Simulation summary

unpassivated, adsorbate-free Si(001) surface, 2×1, reaction SbH3(g) → SbH2* + H* (dissociative adsorption) at neighbouring atoms of two dimers in one row (bare Si and bare Si), 2.36 nm² slab cell by rev-vdW-DF2//r2SCAN+rVV10 (remark: not checked against measurements) => adsorption energy of the reactant before it reacts (negative values mean binding) -0.61 eV